DFT results

1. K₃PoS₂ [P6̄2m]: r2SCAN+rVV10 unscreened plasma frequency 2.66 eV, Fermi-surface rms average of v_F 5.90 ×10⁵ m/s, bulk resistivity × electron mean free path 83.3 ×10⁻¹⁶ Ω m², minimum plasma frequency 0.14 eV, maximum Drude plasma frequency 4.60 eV, ρλ along the most favorable axis 28.5 ×10⁻¹⁶ Ω m²
2. Au₆MnSn [C2/m]: r²SCAN unscreened plasma frequency 5.81 eV, Fermi-surface rms average of v_F 8.71 ×10⁵ m/s, bulk resistivity × electron mean free path 13.7 ×10⁻¹⁶ Ω m², minimum plasma frequency 5.37 eV, maximum Drude plasma frequency 6.05 eV, ρλ along the most favorable axis 12.6 ×10⁻¹⁶ Ω m²
3. Ag₃S₈SbY₃ [R3̄m]: r²SCAN unscreened plasma frequency 1.64 eV, Fermi-surface rms average of v_F 3.88 ×10⁵ m/s, bulk resistivity × electron mean free path 71.2 ×10⁻¹⁶ Ω m², minimum plasma frequency 0.14 eV, maximum Drude plasma frequency 2.01 eV, ρλ along the most favorable axis 47.6 ×10⁻¹⁶ Ω m²
4. AlHfPt₂ [P6₃/mmc]: r²SCAN unscreened plasma frequency 4.25 eV, Fermi-surface rms average of v_F 5.06 ×10⁵ m/s, bulk resistivity × electron mean free path 16.1 ×10⁻¹⁶ Ω m², minimum plasma frequency 2.73 eV, maximum Drude plasma frequency 4.84 eV, ρλ along the most favorable axis 12.7 ×10⁻¹⁶ Ω m²
5. C₃Ca₄N₂Ni₃ [C2/m]: r²SCAN unscreened plasma frequency 1.67 eV, Fermi-surface rms average of v_F 1.98 ×10⁵ m/s, bulk resistivity × electron mean free path 38.7 ×10⁻¹⁶ Ω m², minimum plasma frequency 1.03 eV, maximum Drude plasma frequency 2.41 eV, ρλ along the most favorable axis 20.2 ×10⁻¹⁶ Ω m²
6. Fe₃Si [Fm3̄m]: r²SCAN unscreened plasma frequency 6.29 eV, Fermi-surface rms average of v_F 4.94 ×10⁵ m/s, bulk resistivity × electron mean free path 7.01 ×10⁻¹⁶ Ω m², transport spin polarization P_t 53 %
7. Cu₂RuZn₈ [C2/m]: r²SCAN unscreened plasma frequency 4.89 eV, Fermi-surface rms average of v_F 6.85 ×10⁵ m/s, bulk resistivity × electron mean free path 15.0 ×10⁻¹⁶ Ω m², minimum plasma frequency 4.04 eV, maximum Drude plasma frequency 5.44 eV, ρλ along the most favorable axis 12.2 ×10⁻¹⁶ Ω m²
8. IrRh₂Zn [P4/mmm]: r²SCAN unscreened plasma frequency 6.20 eV, Fermi-surface rms average of v_F 4.86 ×10⁵ m/s, bulk resistivity × electron mean free path 7.14 ×10⁻¹⁶ Ω m², minimum plasma frequency 5.22 eV, maximum Drude plasma frequency 6.64 eV, ρλ along the most favorable axis 6.34 ×10⁻¹⁶ Ω m²
9. Zr2N [I41/amd]: r²SCAN unscreened plasma frequency 3.17 eV, Fermi-surface rms average of v_F 3.82 ×10⁵ m/s, bulk resistivity × electron mean free path 20.5 ×10⁻¹⁶ Ω m², minimum plasma frequency 3.14 eV, maximum Drude plasma frequency 3.23 eV, ρλ along the most favorable axis 19.5 ×10⁻¹⁶ Ω m²
10. AuBaGe [P6₃/mmc]: r²SCAN unscreened plasma frequency 4.33 eV, Fermi-surface rms average of v_F 5.16 ×10⁵ m/s, bulk resistivity × electron mean free path 16.3 ×10⁻¹⁶ Ω m², minimum plasma frequency 1.61 eV, maximum Drude plasma frequency 5.18 eV, ρλ along the most favorable axis 11.9 ×10⁻¹⁶ Ω m²
11. PdZnInGa [I4mm]: r²SCAN unscreened plasma frequency 7.07 eV, Fermi-surface rms average of v_F 9.65 ×10⁵ m/s, bulk resistivity × electron mean free path 10.4 ×10⁻¹⁶ Ω m², minimum plasma frequency 7.04 eV, maximum Drude plasma frequency 7.09 eV, ρλ along the most favorable axis 10.3 ×10⁻¹⁶ Ω m²
12. Ba₅Ca [C2/m]: r²SCAN unscreened plasma frequency 1.64 eV, Fermi-surface rms average of v_F 3.15 ×10⁵ m/s, bulk resistivity × electron mean free path 62.1 ×10⁻¹⁶ Ω m², minimum plasma frequency 1.31 eV, maximum Drude plasma frequency 1.85 eV, ρλ along the most favorable axis 48.4 ×10⁻¹⁶ Ω m²
13. Ba₂Ir₃NiO₁₂ [C2/m]: r2SCAN+U unscreened plasma frequency 1.29 eV, Fermi-surface rms average of v_F 1.37 ×10⁵ m/s, bulk resistivity × electron mean free path 46.4 ×10⁻¹⁶ Ω m², minimum plasma frequency 1.10 eV, maximum Drude plasma frequency 1.42 eV, ρλ along the most favorable axis 39.9 ×10⁻¹⁶ Ω m²
14. BaW6O18 [C2/m]: r2SCAN+U unscreened plasma frequency 3.01 eV, Fermi-surface rms average of v_F 6.43 ×10⁵ m/s, bulk resistivity × electron mean free path 36.2 ×10⁻¹⁶ Ω m², minimum plasma frequency 0.29 eV, maximum Drude plasma frequency 4.62 eV, ρλ along the most favorable axis 16.4 ×10⁻¹⁶ Ω m²
15. YAl2Sn2 [Cmcm]: r²SCAN unscreened plasma frequency 5.01 eV, Fermi-surface rms average of v_F 6.87 ×10⁵ m/s, bulk resistivity × electron mean free path 15.0 ×10⁻¹⁶ Ω m², minimum plasma frequency 4.29 eV, maximum Drude plasma frequency 5.44 eV, ρλ along the most favorable axis 13.2 ×10⁻¹⁶ Ω m²
16. B₂NbTa₂ [P4/mbm]: r²SCAN unscreened plasma frequency 4.70 eV, Fermi-surface rms average of v_F 6.64 ×10⁵ m/s, bulk resistivity × electron mean free path 15.3 ×10⁻¹⁶ Ω m², minimum plasma frequency 4.32 eV, maximum Drude plasma frequency 5.39 eV, ρλ along the most favorable axis 12.0 ×10⁻¹⁶ Ω m²
17. Hf3AuIn2 [P4/mmm]: r²SCAN unscreened plasma frequency 4.56 eV, Fermi-surface rms average of v_F 5.53 ×10⁵ m/s, bulk resistivity × electron mean free path 13.6 ×10⁻¹⁶ Ω m², minimum plasma frequency 4.10 eV, maximum Drude plasma frequency 4.77 eV, ρλ along the most favorable axis 11.9 ×10⁻¹⁶ Ω m²
18. InMgPd₂ [P4/mmm]: r²SCAN unscreened plasma frequency 7.56 eV, Fermi-surface rms average of v_F 10.1 ×10⁵ m/s, bulk resistivity × electron mean free path 8.83 ×10⁻¹⁶ Ω m², minimum plasma frequency 7.19 eV, maximum Drude plasma frequency 7.75 eV, ρλ along the most favorable axis 8.53 ×10⁻¹⁶ Ω m²
19. Co₃MnY₂ [P6₃/mmc]: r²SCAN unscreened plasma frequency 3.12 eV, Fermi-surface rms average of v_F 2.96 ×10⁵ m/s, bulk resistivity × electron mean free path 17.4 ×10⁻¹⁶ Ω m², minimum plasma frequency 3.11 eV, maximum Drude plasma frequency 3.16 eV, ρλ along the most favorable axis 16.8 ×10⁻¹⁶ Ω m²
20. CoGa₅ [I4/mcm]: r²SCAN unscreened plasma frequency 2.71 eV, Fermi-surface rms average of v_F 3.91 ×10⁵ m/s, bulk resistivity × electron mean free path 28.4 ×10⁻¹⁶ Ω m², minimum plasma frequency 2.71 eV, maximum Drude plasma frequency 2.71 eV, ρλ along the most favorable axis 27.8 ×10⁻¹⁶ Ω m²
21. GaGe₃Hf₂ [Amm2]: r²SCAN unscreened plasma frequency 4.21 eV, Fermi-surface rms average of v_F 7.21 ×10⁵ m/s, bulk resistivity × electron mean free path 21.2 ×10⁻¹⁶ Ω m², minimum plasma frequency 3.21 eV, maximum Drude plasma frequency 5.40 eV, ρλ along the most favorable axis 13.9 ×10⁻¹⁶ Ω m²
22. IrPtZn₅ [P4/mmm]: r²SCAN unscreened plasma frequency 6.81 eV, Fermi-surface rms average of v_F 9.86 ×10⁵ m/s, bulk resistivity × electron mean free path 10.8 ×10⁻¹⁶ Ω m², minimum plasma frequency 5.90 eV, maximum Drude plasma frequency 7.22 eV, ρλ along the most favorable axis 9.48 ×10⁻¹⁶ Ω m²
23. Hf₂NiZr [P4/mmm]: r²SCAN unscreened plasma frequency 4.00 eV, Fermi-surface rms average of v_F 3.64 ×10⁵ m/s, bulk resistivity × electron mean free path 12.0 ×10⁻¹⁶ Ω m², minimum plasma frequency 3.84 eV, maximum Drude plasma frequency 4.08 eV, ρλ along the most favorable axis 11.6 ×10⁻¹⁶ Ω m²
24. AlCo₂GaIr₂Mn₂ [P4̄m2]: r²SCAN unscreened plasma frequency 3.66 eV, Fermi-surface rms average of v_F 4.79 ×10⁵ m/s, bulk resistivity × electron mean free path 18.1 ×10⁻¹⁶ Ω m², minimum plasma frequency 3.48 eV, maximum Drude plasma frequency 3.74 eV, ρλ along the most favorable axis 17.4 ×10⁻¹⁶ Ω m²